Calculated properties

Within CCSD(T)//PBE0-D3(BJ), the gas-phase reaction HfEt(NMe2)3 → HfH(NMe2)3 + C2H4 (remark: not checked against measurements) is found to have a Δ‡H at 298 K (one step) of 146.4 kJ mol⁻¹. the gas-phase silylation Ni(acac)2 + SiH4 → Ni(SiH3)(acac) + Hacac (Hacac: acetylacetone (enol), acac: acetylacetonate) was studied in PW6B95-D3(BJ)//ωB97X-D3(BJ) (ωB97X-V for some structures) (remark: not checked against measurements; the saddle lies below the separated products; a ground state's spin is unsure), where its 298 K activation enthalpy for the triplet channel measured from the separated-reactant asymptote equals 139.9 kJ mol⁻¹.